Computed values

DFT-r2SCAN run on titanium carbide TiC (Fm3̄m), vacancy-mediated Os diffusion, substitutional on the C site, paired with V_C finished: net Bader charge of the Os atom in the transition state = -0.37 e, μ(Os) at the transition state = 0 μB, relaxation volume at the saddle point = 19.4 Å³, nearest osmium-carbon distance at the transition state = 1.98 Å, nearest osmium-titanium distance at the transition state = 2.21 Å
LC-ωPBE-D3(BJ)/SMD//B3LYP-D4 run on the aqueous cleavage of the Si-Si bond of SiH2(NH2)-SiH3 (a cluster model of silicon-rich nitride) by F⁻, 3 further explicit waters, etchant at 1 mol/L, associative path (remark: this method missed its lab check; the change with temperature is unreliable) finished: lg(k/s⁻¹) per bond from Eyring theory at 80 °C and c(etchant) = 1 mol/L = 0.2
PBEsol on r2SCAN+rVV10 geometries run on short-circuited TiN(111)/ZrO₂(001)/TiN(111) capacitor with a polar Pca2_1 film and Ti-terminated electrodes, 8 cation planes thick, rock-salt TiN strained to fit the film, abrupt single-domain model, polarization counted from cubic fluorite, with 1/2 O removed and 1/2 N added for each outermost cation at its top interface (remark: not checked against measurements; a band edge is near the Fermi level in r2SCAN+rVV10, so carriers may spill into the film; electrons in the film probably pin an interface's barrier; such voltages were far off in lab checks, mostly with the wrong sign) finished: built-in bias from the top-minus-bottom electron barrier difference at zero electric displacement = 0.04 V
DD-RSH-CAM run on wurtzite CdSe, Pt incorporated on the Cd sublattice (Pt_Cd) (remark: spin-orbit coupling matters here, and is left out; less sure for a partly filled d or f shell) finished: ε(1+/0) − Ev = 0.72 eV, Ec − ε(1+/0) = 1.39 eV, ε(0/1−) − Ev = 1.73 eV, Ec − ε(0/1−) = 0.37 eV
DFT-PBEsol run on titanium nitride TiN (Fm3̄m), randomly distributed substitutional Ru on Ti sites, 2.9 defects per 100 lattice sites, i.e. 6% of the Ti sublattice finished: mass per unit volume = 5.77 g/cm3, volume change relative to the perfect crystal with the same number of lattice sites (uncertainty at least 0.5 percentage points) = 0.2 %
DFT-r2SCAN run on amorphous gallium zinc oxide with an atomic Ga:Zn ratio of 1:2, Zn atom (bonded to 4 O; 3.51 Å from the defect) at an O vacancy with one H 2.1 Å away (charge +1; as H on metal; the missing O was bonded to 3 Ga; the metals nearest to the vacant site are Ga at 1.9 Å, Ga at 2.2 Å, Ga at 2.4 Å, Zn at 2.6 Å and Zn at 2.7 Å) (remark: such values missed their lab check; a learned potential made the glass) finished: ⁶⁷Zn quadrupole coupling constant (C_Q) = 29.1 MHz, electric-field-gradient (EFG) asymmetry η = 0.45
G0W0@ωB97X-D3(BJ)//ωB97X-D3(BJ) run on gaseous Me2SO, name: dimethyl sulfoxide (remark: not checked against measurements) finished: binding energy of occupied level 10 counted down from the HOMO, degenerate levels counted once = 23.5 eV, binding energy of occupied level 11 counted down from the HOMO, degenerate levels counted once = 25.2 eV, binding energy of occupied level 12 counted down from the HOMO, degenerate levels counted once = 31.0 eV
r2SCAN+rVV10 run on α-Al₂O₃(11̄02) (initially bare) at a coverage of 8.2 HBr/nm², 1.22 nm² surface cell (remark: a rebuilt layer, which a real surface needn't reach; from a provisional projection) finished: initial-state average ICOHP of the back bonds to O left unbroken, for surface Al that gains 1 added Br neighbors = -5.00 eV, bond-averaged ICOHP for intact back bonds from surface Al with 1 added Br to neighboring O, after modification = -4.34 eV
harmonic transition-state theory on RPBE//rev-vdW-DF2 run on reaction Rh(cod)(Cp)* → Rh(cyclo[CCHCHCHCH])(cod)* + H* on Rh(211) precovered with 7.9 O per nm², 1.78 nm² cell, cod: 1,5-cyclooctadiene (remark: the surface itself rearranges; the layer rearranges into a higher form than its reference, and a lower one may exist; an adsorbate's ring lies on the surface, and has nearly left its metal; may be too fast, as any rise to the separated fragments isn't counted; the reactant is unbound in this method, so this means little) finished: log10 kf(200 °C) in s⁻¹ = 7.7, log10 kf(300 °C) in s⁻¹ = 8.9, log10 kf(400 °C) in s⁻¹ = 9.7
HSE06 on r2SCAN geometries run on amorphous In-Zn oxide (In:Zn = 5:1), O atom (bonded to 3 In and 1 Zn; 3.29 Å from the defect) at an O vacancy holding one H (charge +1; as H on metal; the missing O was bonded to 2 In and 2 Zn; nearest metals Zn at 1.9 Å, In at 2.2 Å, In at 2.3 Å, Zn at 2.7 Å and In at 3.8 Å) (remark: such values missed their lab check; a learned potential made the glass; the sign means little, as η is near 1) finished: oxygen-17 quadrupolar coupling C_Q = -2.98 MHz
r2SCAN+rVV10 run on Si₄₀O₇₀ model of amorphous SiOₓ with x = 1.75, reaction Si-Si + HBr → Si-Br + H-Si of one molecule with one Si-Si bond, reactant complex, at a typical 2.32 Å Si–Si bond, attacked Si bonded to 3 O and 1 Si, leaving Si to 2 O and 2 Si at 106°, 106° and 117° to the bond (remark: the glass is a bond-switching model) finished: atoms-in-molecules (AIM) charge on the Si undergoing attack = 2.33 e, Bader charge on the leaving Si atom = 1.98 e, Bader charge q of the Br from the incoming molecule = -0.14 e, AIM charge on the hydrogen atom being transferred = 0.19 e
DFT-r2SCAN run on wurtzite AlN (P63mc), Be on Al's site next to Li on Al's site, in its lowest form at each charge (remark: the spin is unsure; not checked against measurements) finished: relaxation volume in charge state 0 = -0.2 Å³, formation energy sensitivity to equibiaxial tensile strain in the (001) plane for the defect with charge 0, ∂E_form/∂ε = -9 meV/%, lowest slope of formation energy vs. tensile strain among defect orientations, uniaxial stress along [100], charge 0 = -13 meV/%, rate of change of the formation energy with uniaxial-stress tensile strain along [100], q = 0, highest value over orientations = 7 meV/%